Computed values

crystal; symmetry; system; method; remark; a_iso(⁷³Ge) [MHz]; anisotropic ⁷³Ge hyperfine coupling constant b (A∥ = a + 2b) [MHz]
α-quartz GeO2; -; complex formed by substitutional N on the O site and substitutional N on the O site (NO–NO), charge -1, spin 1/2, about C1 symmetry, nucleus: Ge with 1 N at 1.75 Å and 3 O at 1.77 to 1.79 Å, 4.39 Å from the atom with the most spin; DD-PBE0 on HSE06 geometries; "this charge is never the stable one; the isotropic part lacks core polarization"; -10.2; -0.70
zinc-blende SiGe; -; substitutional Au on the Si site (AuSi), an ordered alloy, charge +1, spin 1, about C1 symmetry, nucleus: Ge with 3 Si at 2.38 to 2.42 Å and 1 Au at 2.50 Å, 2.5 Å from the atom with the most spin; r²SCAN on HSE06 geometries; "the ground state is unsure; the isotropic part lacks core polarization"; -11.1; -4.66
diamond-cubic Ge; -; substitutional Cu atom (CuGe), at the measured lattice, charge -2, spin 1/2, about Cs symmetry, nucleus: Ge with 4 Ge at 2.44 to 2.46 Å, 6.0 Å from the atom with the most spin; DFT-HSE06; "probably depends on the cell's size; sensitive to the k-mesh; the isotropic part lacks core polarization"; -5.16; -1.07
hexagonal La2O3; P-3m1; Ge on La's site next to a vacancy of La, charge -1, spin 1/2, about C1 symmetry, nucleus: Ge with 4 O at 1.76 to 1.79 Å, part of the defect, 3.37 Å from the atom with the most spin; PBEsol on HSE06 geometries; "this charge is never the stable one; the isotropic part lacks core polarization"; 3.32; -0.11
diamond (C); -; complex formed by a substitutional Be atom and a substitutional Ge atom (BeC–GeC), charge -1, spin 1/2, about C3v symmetry, nucleus: Ge with 3 C at 1.80 Å and 1 Be at 1.88 Å, part of the defect and with the most spin; DD-PBE0 on HSE06 geometries; the isotropic part lacks core polarization; -274; -25.7